At the LAK with a full core hole on r²SCAN geometries level, an O atom (of a hydroxyl; neighbours Zn at 2.00 Å (which has 4 O), In at 2.16 Å (5 O), In at 2.60 Å (6 O); H at 0.977 Å; 0.98 Å from the defect) at interstitial H (charge +1; as a hydroxyl; nearest metals Zn at 2.3 Å, In at 2.5 Å, Zn at 2.8 Å, In at 2.9 Å and Zn at 3.1 Å) in a-InGaZnO₄ obtained at a quenching rate of 270 K ps⁻¹ (1 eV broadening, energy scale calibrated to ZnO's measured peak) (remark: not checked against measurements; a learned potential made the glass) shows a peak cross-section of the O K-edge absorption (1st of 2 peaks) of 1.47 Mb and a peak cross-section of the O K-edge absorption (2nd of 2 peaks) of 0.87 Mb. According to DD-PBE0 on HSE06 geometries, Mg_Si-B_Si in alpha-quartz SiO₂ (space group P3₂21) (charge 0, spin 1/2, about C1 symmetry, nucleus: Si with 4 O at 1.57 to 1.66 Å, 4.27 Å from the atom with the most spin) (remark: the isotropic part lacks core polarization) has an isotropic ²⁹Si hyperfine coupling a of -0.40 MHz and an axial ²⁹Si hyperfine coupling b (A∥ = a + 2b) of -0.24 MHz.